formula  symmetry  case  theory  remark  energy relative to the bcc structure [meV/atom]
Ba  Fm-3m  -  PET-OMat-S (machine-learned potential)  -  11.27
face-centered cubic Nb  -  -  PBEsol  doubtful: it includes the strain energy of another functional's geometry  344.4
Ta  Fm-3m  -  PET-OMAD-S (machine-learned potential)  -  261.9
hcp Na  -  -  EAM (force field)  -  -3.23
hcp Cr  -  -  PET-OMat-S (machine-learned potential)  -  418.8
Ni  -  -  EAM (force field)  -  -48.17
Mo  P63/mmc  -  MACE-MPA-0 (machine-learned potential)  -  431.5
hcp In  P63/mmc  started as hcp  PET-OMat-S (machine-learned potential)  -  -7.19
Cu  -  -  MEAM (force field)  -  -81.35
hexagonal close-packed Li  -  -  PBE  doubtful: it includes the strain energy of another functional's geometry  -5.01
hcp Fe  P63/mmc  -  WC  doubtful: it includes the strain energy of another functional's geometry  -36.74
fcc Co  -  started as Fmmm  PET-OMat-S (machine-learned potential)  -  -84.61
Ag  R-3m  -  PET-OMAD-S (machine-learned potential)  -  -29.48
K  R-3m  -  PBEsol  -  -3.31
fcc Ti  -  -  PET-OMat-S (machine-learned potential)  -  -54.25
Be  P63/mmc  -  PBEsol  doubtful: it includes the strain energy of another functional's geometry  -99.93